Simulation summary

HSE06 gives orthorhombic Ca<sub>2</sub>MgNi<sub>2</sub>(100) (Immm, orthorhombic) (10.3 Å thick) (remark: doubtful) a density of states within about 0.2 eV of the Fermi level of 0.389 states/eV per atom. r2SCAN gives a thin (110)-oriented layer of PtCuAl (roughly 8 Å in thickness, outermost Cu sites occupied by Ni) a work function of 4.68 eV. v2-sregTM gives orthorhombic TaCo<sub>2</sub>B<sub>4</sub>(001) (Immm, orthorhombic) (18.5 Å thick) a density of states within about 0.2 eV of the Fermi level of 0.402 states/eV per atom. HSE06+D3 predicts that an atomically thin sheet of monoclinic TiSnPt<sub>2</sub>Se<sub>8</sub> (Cm, monoclinic) (3-layer stack) (remark: doubtful: the reference from which the result counts may be unsound) has an ionization potential of 5.82 eV. PET-MAD-S 1.6 (machine-learned potential) gives tetragonal Hf<sub>2</sub>RuZn(110) (P4/mmm, tetragonal) (6.8 Å thick) a surface energy of 1.89 J/m². PBEsol+DMFT predicts that a substitutional cadmium dopant in austenite (Fe) (substituted fraction x = 1/27) has a largest lasting moment of a d shell in the paramagnet of 1.767 μB and a largest instantaneous moment of a d shell of 2.406 μB. r2SCAN gives orthorhombic Na<sub>2</sub>Pd<sub>3</sub>O<sub>4</sub> (Immm, orthorhombic) a lattice constant a of 3.056 Å, a lattice constant b of 5.467 Å and a lattice constant c of 13.14 Å. r2SCAN predicts that substitutional iron on the platinum site (next to 8 Pt and 4 Y) in tetragonal YMnPt<sub>6</sub> (P4/mmm, tetragonal) (substituted fraction x = 1/24) has a density of states within about 0.4 eV of the Fermi level of 0.660 states/eV per atom, a spin polarisation near the Fermi level of 7.31 % and a largest spin moment on one atom of 4.219 μB. r2SCAN predicts that orthorhombic La<sub>3</sub>Ru (Pnma, orthorhombic) has a lattice constant a of 7.259 Å, a lattice constant b of 10.05 Å and a lattice constant c of 6.837 Å. r2SCAN+SOC predicts that WC-type HfS(11-20) (11.7 Å thick) (remark: doubtful: it includes the strain energy of another functional's geometry) has a surface energy of 2.02 J/m². SevenNet-0 (machine-learned potential) gives Pd2Sn4Sb (R-3m) a shear modulus (Hill average) of 12.41 GPa, a Young's modulus (Hill average) of 34.67 GPa, an elastic constant C11 of 71.98 GPa, an elastic constant C12 of 46.30 GPa, an elastic constant C13 of 48.70 GPa and an elastic constant C33 of 73.28 GPa. r2SCAN predicts that SrMg6Ga2 (P4/mmm) has a density of states within about 0.4 eV of the Fermi level of 0.362 states/eV per atom. PBEsol predicts that triclinic Hf<sub>2</sub>Zr<sub>5</sub>TaN<sub>8</sub> (P1, triclinic) has a density of states within about 0.4 eV of the Fermi level of 0.272 states/eV per atom. r2SCAN+D3(BJ)-ATM gives tetragonal Ti<sub>4</sub>Cu<sub>3</sub>Al (P4mm, tetragonal) a density of states within about 0.4 eV of the Fermi level of 0.502 states/eV per atom. r2SCAN gives orthorhombic AuSn(110) (Pnma, orthorhombic) (9.9 Å thick) a surface energy of 0.55 J/m². vdW-DF2 predicts that neutral fluorine in an interstitial position in monoclinic Al<sub>5</sub>P<sub>4</sub>As (Cm, monoclinic) (50-atom simulation cell, with respect to the elemental phases) (remark: doubtful: it includes the strain energy of another functional's geometry) has a defect formation energy of -2.14 eV.